Computed values

KCaMnBr6 (space group P-31c) by r2SCAN+U+rVV10 => volume 32.9 Å³/atom
V2Fe3Si (space group P63/mmc) by DFT (r2SCAN) => volume 12.1 Å³/atom